[ωB97X-D3(BJ)] the gas-phase ligand exchange Ga(C2H5)3 + Ga(CH3)3 → Ga(C2H5)2(CH3) + Ga(C2H5)(CH3)2: newly formed Ga–C bond distance in product 1 = 1.97 Å, Mayer bond order of the new Ga-C bond in the first product = 1.05, Hirshfeld stockholder charge on the first product's gallium atom = 0.51 e, Ga-C distance (new bond, second product) = 1.98 Å, MBO of the newly formed Ga–C bond in product 2 = 0.99, Hirshfeld partial charge q(Ga) in the second product = 0.51 e
[ωB97X-D3(BJ)] gaseous GaMe2(iPr-amd), name: (N,N'-diisopropylacetamidinato)dimethylgallium: center-to-ligand Ga-C separation = 1.973 Å, center-to-ligand Ga-N separation = 2.024 Å, angle C-Ga-C = 125 degrees, C-Ga-N bond angle = 113 degrees, angle N-Ga-N = 65 degrees